NaTaO2 (space group P63/mmc, #194) by MACE-MPA-0 (machine-learned potential) => elastic stiffness c44 94.55 GPa, Hill-averaged Poisson ratio 0.242, polycrystalline longitudinal sound velocity 5.926 km s⁻¹, transverse acoustic velocity vT in polycrystalline form 3.459 km s⁻¹, θD from the mean sound velocity 514.0 K